Simulation summary

| Formula | Symmetry | System | Theory | Shortest F-Nb distance [Å] | Shortest F-N distance [Å] | Distance of F from the nearest ideal Nb site (a vacated one) [Å] |
|---|---|---|---|---|---|---|
| NbN | P-6m2 | F trapped at a vacancy of Nb, F next to 2 Nb and 4 N | r²SCAN | 2.02 | 2.32 | 1.24 |